GeSnSTe (P4/mmm), under 2 GPa pressure by r²SCAN → ΔV/V<sub>0</sub> -3.473 %
MgBe<sub>2</sub>S<sub>3</sub> (Cc) by PET-MAD-S 1.6 (machine-learned potential) → E<sub>f</sub> -1.34 eV/atom